orthorhombic Zn3SSe2 (space group Cmc2_1) by DFT-PBEsol -> harmonic mean of the directional hole effective masses 0.323 m0
rhombohedral ordered AlAs0.75Sb0.25 (space group R3m) by DFT-PBE -> harmonic mean of the directional hole effective masses 0.246 m0
NaPb2O6I (space group Fm-3m) by DFT (r2SCAN) (remark: doubtful) -> harmonic mean of the directional hole effective masses 1.944 m0
rhombohedral AlB4N5 (space group R3m), ε_biax = -1% in the (10-10) plane by DFT-PBE -> harmonic mean of the directional hole effective masses 1.021 m0
orthorhombic Sr3AlAs3 (space group Cmce) by DFT-PBE -> harmonic mean of the directional hole effective masses 0.474 m0
In2GaAlP4 (space group P-4m2), +1% biaxial strain in the (001) plane by GLLB-SC -> harmonic mean of the directional hole effective masses 0.260 m0
orthorhombic lead zirconium oxide (space group Pnma) by DFT-PBE (remark: doubtful) -> harmonic mean of the directional hole effective masses 0.795 m0
pseudobrookite-type magnesium dititanate, biaxially strained by +2% in the (100) plane, cell otherwise fixed by GFN1-xTB (tight binding) -> harmonic mean of the directional hole effective masses 0.751 m0, strain-induced change in total energy 5.531 meV per atom, avg. in-plane stress (+ = tension) 4.259 GPa
orthorhombic Ca2OF2 (space group Cmmm), 1.5 GPa by DFT (r2SCAN) (remark: doubtful) -> harmonic mean of the directional hole effective masses 2.635 m0
orthorhombic In2Ga2P3Sb (space group Amm2) by LAK (remark: doubtful: the gap is so narrow that the bands may be inverted) -> harmonic mean of the directional hole effective masses 0.170 m0
hexagonal Zn2Ga2O5 (space group P6_3/mmc), cell parameters taken from Zn2In2O5 by DFT-PBE (remark: doubtful) -> harmonic mean of the directional hole effective masses 2.671 m0
tetragonal calcium titanium trioxide, uniaxially strained by -2% along [110] by DFT-PBEsol -> harmonic mean of the directional hole effective masses 0.654 m0